- gallium chromium oxide (GaCrO3) (R-3), element: Ga: harmonic phonons (r2SCAN+U, with PBEsol+U's Born charges) square root of the one-axis MSD of gallium atoms at 0 K calculated with r²SCAN+U 0.0351 Å, square root of the one-axis MSD of gallium atoms at 298 K calculated with r²SCAN+U 0.058 Å